DFT results

Ba2AgAu2 (P4/mbm) | r2SCAN | plasma frequency 2.88 eV | rms Fermi velocity 4.26 ×10⁵ m/s | resistivity times mean free path 28.0 ×10⁻¹⁶ Ω m² | lowest plasma frequency 2.87 eV | highest plasma frequency 2.88 eV | resistivity times mean free path along best axis 25.0 ×10⁻¹⁶ Ω m²
AuZn2Sn4 (R-3m) | r2SCAN | plasma frequency 5.33 eV | rms Fermi velocity 9.42 ×10⁵ m/s | resistivity times mean free path 17.4 ×10⁻¹⁶ Ω m² | lowest plasma frequency 4.78 eV | highest plasma frequency 5.58 eV | resistivity times mean free path along best axis 16.0 ×10⁻¹⁶ Ω m²